GaNi4Ta(100) slab (C2/m), 6.4 Å film / r2SCAN+rVV10 / DOS near EF (about ±0.2 eV) 0.610 states/eV per atom
Cu2Ag7(100) slab (C2/m), 4.3 Å film / GGA-PBEsol (remark: doubtful) / DOS near EF (about ±0.2 eV) 0.341 states/eV per atom